Simulation summary

LAK on r2SCAN geometries gives a Zn atom (bonded to 5 O at 1.96 to 2.40 Å) in a-InGaZnO$_{4}$ (cooling rate 3 K/ps) (no defects, quench #2) (remark: such values missed their lab check; a learned potential made the glass) a quadrupole coupling C_Q of ⁶⁷Zn of -27.7 MHz.

HSE06 on r2SCAN geometries gives a Zn atom (bonded to 5 O at 2.01 to 2.16 Å) (the lower in coupling of 2 such) in In-Ga-Zn oxide (amorphous, 1:3:6 metal atomic ratio) (no defects, quench #4) (remark: such values missed their lab check; a learned potential made the glass) a quadrupole coupling C_Q of ⁶⁷Zn of 14.2 MHz.

LAK on r2SCAN geometries predicts that a Zn atom (neighbours O at 1.96, 2.01 and 2.06 Å; H at 1.65 Å; nearest metal Zn at 2.91 Å; 1.65 Å from the defect) at interstitial H (charge -1; as H on metal; nearest metals Zn at 1.6 Å, Zn at 1.9 Å, Zn at 2.6 Å, Zn at 2.8 Å and Zn at 2.9 Å) in In-Ga-Zn oxide (amorphous, 1:1:4 metal atomic ratio) (remark: such values missed their lab check; a learned potential made the glass; usually not the lowest form at this charge; includes a lasting rearrangement of the glass) has a quadrupole coupling C_Q of ⁶⁷Zn of 17.1 MHz and a field-gradient asymmetry η of 0.39.

r2SCAN with semicore states predicts that a Zn atom (bonded to 5 O at 2.00 to 2.17 Å) in indium zinc oxide (amorphous, 1 In per 3 Zn) (no defects, quench #1) (remark: such values missed their lab check; a learned potential made the glass) has a quadrupole coupling C_Q of ⁶⁷Zn of 17.4 MHz.

r²SCAN gives a Zn atom (bonded to 4 O; 2.90 Å from the defect) at interstitial H (charge +1; as a hydroxyl; nearest metals In at 2.6 Å, In at 2.7 Å, Zn at 2.9 Å, In at 3.2 Å and In at 3.3 Å) in In-Ga-Zn oxide (amorphous, 4:2:3 metal atomic ratio) (remark: such values missed their lab check; a learned potential made the glass) a quadrupole coupling C_Q of ⁶⁷Zn of 37.2 MHz and a field-gradient asymmetry η of 0.33.

LAK on r2SCAN geometries predicts that a Zn atom (bonded to 4 O at 1.92 to 1.99 Å) in gallium zinc oxide (amorphous, 1 Ga per 5 Zn) (no defects, quench #1) (remark: such values missed their lab check; a learned potential made the glass) has a quadrupole coupling C_Q of ⁶⁷Zn of 15.6 MHz.

LAK on r2SCAN geometries predicts that a Zn atom (bonded to 4 O at 1.94 to 2.02 Å) in amorphous In-Ga-Zn oxide (In:Ga:Zn = 1:2:1) (defect-free, quenched sample 3) (remark: such values missed their lab check; a learned potential made the glass; the sign means little, as η is near 1) has a quadrupole coupling C_Q of ⁶⁷Zn of -15.9 MHz.

r²SCAN gives a Zn atom (bonded to 4 O; 3.57 Å from the defect) at an O vacancy holding one H (charge -1; as H on metal; the missing O was bonded to 2 In and 1 Ga; nearest metals Ga at 1.8 Å, In at 2.2 Å, In at 2.4 Å, Ga at 3.4 Å and Zn at 3.5 Å) in In-Ga-Zn oxide (amorphous, 3:1:2 metal atomic ratio) (remark: such values missed their lab check; a learned potential made the glass; it may ionize in a larger cell; metals trap two of the electrons, and in HSE06 such forms are almost never as stable as charge +1; the sign means little, as η is near 1) a quadrupole coupling C_Q of ⁶⁷Zn of 16.8 MHz and a field-gradient asymmetry η of 0.98.

LAK on r2SCAN geometries predicts that a Zn atom (bonded to 3 O; 2.95 Å from the defect) at interstitial H (charge -1; as a hydroxyl; nearest metals Ga at 2.4 Å, Zn at 2.4 Å, Ga at 2.6 Å, In at 2.8 Å and Zn at 2.9 Å) in In-Ga-Zn oxide (amorphous, 2:2:1 metal atomic ratio) (remark: such values missed their lab check; a learned potential made the glass; it may ionize in a larger cell; metals trap two of the electrons, and in HSE06 such forms are almost never as stable as charge +1) has a quadrupole coupling C_Q of ⁶⁷Zn of 47.9 MHz.

LAK on r2SCAN geometries gives a Zn atom (bonded to 4 O; 2.74 Å from the defect) at an O vacancy (charge +2; the missing O was bonded to 3 Ga; nearest metals Ga at 1.9 Å, Ga at 1.9 Å, Ga at 2.4 Å, Zn at 2.7 Å and Zn at 3.1 Å) in In-Ga-Zn oxide (amorphous, 1:3:2 metal atomic ratio) (remark: such values missed their lab check; a learned potential made the glass) a quadrupole coupling C_Q of ⁶⁷Zn of -22.5 MHz.

r2SCAN with semicore states predicts that a Zn atom (bonded to 4 O at 1.91 to 2.11 Å) in In-Ga-Zn oxide (amorphous, 1:1:2 metal atomic ratio) (no defects, quench #6) (remark: such values missed their lab check; a learned potential made the glass) has a quadrupole coupling C_Q of ⁶⁷Zn of 23.8 MHz.

r²SCAN predicts that a Zn atom (bonded to 4 O; 3.55 Å from the defect) at an O vacancy holding two H (charge 0; as two H on metals; the missing O was bonded to 2 Ga and 1 Zn; nearest metals Ga at 1.8 Å, Zn at 1.9 Å, Ga at 2.2 Å, Zn at 3.2 Å and Ga at 3.2 Å) in gallium zinc oxide (amorphous, 1 Ga per 1 Zn) (remark: such values missed their lab check; a learned potential made the glass) has a quadrupole coupling C_Q of ⁶⁷Zn of 16.9 MHz and a field-gradient asymmetry η of 0.34.

HSE06 on r2SCAN geometries gives a Zn atom (with a share of the trapped electrons; neighbours O at 1.93, 2.01 and 2.22 Å; nearest metal Ga at 2.37 Å; 4.56 Å from the defect) at an O vacancy holding one H (charge -1; as H on metal; the missing O was bonded to 3 In and 1 Ga; nearest metals In at 1.8 Å, In at 2.4 Å, Ga at 2.6 Å, In at 3.5 Å and In at 3.6 Å) in amorphous In-Ga-Zn oxide (In:Ga:Zn = 2:1:1) (remark: such values missed their lab check; a learned potential made the glass; it may ionize in a larger cell; metals trap two of the electrons, and in HSE06 such forms are almost never as stable as charge +1; includes a lasting rearrangement of the glass; the sign means little, as η is near 1) a quadrupole coupling C_Q of ⁶⁷Zn of 27.8 MHz and a field-gradient asymmetry η of 0.97.